DFT results

monoclinic zirconium oxide, Y(Zr)–C(O) complex, charge 0, spin 1/2, on the O site with 3 Zr at a mean 2.09 Å, about C1 symmetry, nucleus: Zr with 7 O at 2.04 to 2.28 Å, 3.17 Å from the atom with the most spin | HSE06 hybrid DFT (remark: the isotropic part is numerically unsure by about 3 MHz; the isotropic part lacks core polarization) | ⁹¹Zr Fermi contact term A_iso -16.2 MHz